DFT results

- amorphous SiO₂ with 4.1 OH/nm², reaction OH* + HexSH → C6H13S* + H2O (HexSH = hexanethiol), A = 1.45 nm² per cell: ωB97M-V//r²SCAN+rVV10 (remark: not checked against measurements; one patch of a glass that a learned potential made; the slab has a lower form) final-state energy with products adsorbed, relative to reactants at infinite separation -0.07 eV, ΔE, separated reactants → separated products 0.29 eV, reaction energy from the separated reactants to the separated products, with the surface annealed 0.19 eV, energy cost of desorbing the volatile by-product 0.36 eV
- bare (110) face of molybdenum, reaction [C6H5N]H* + SiH2(NEt2)2 → [C6H5N]SiH2(NEt2)* + HNEt2 (SiH2(NEt2)2 = bis(diethylamino)silane) at a full inhibitor layer of aniline (bound by aniline → C6H6N* + ½ H2; 2.6 per nm²), A = 1.54 nm² per cell: rev-vdW-DF2//r²SCAN+rVV10 (remark: not checked against measurements) final-state energy with products adsorbed, relative to reactants at infinite separation -0.14 eV, ΔE, separated reactants → separated products 0.10 eV
- the reaction CF3C(O)O* → CF3CO* + O* on Ru(0001): RPBE//rev-vdW-DF2 (remark: not checked against measurements) reaction energy relative to isolated adsorbed species, without coadsorbate interactions 0.09 eV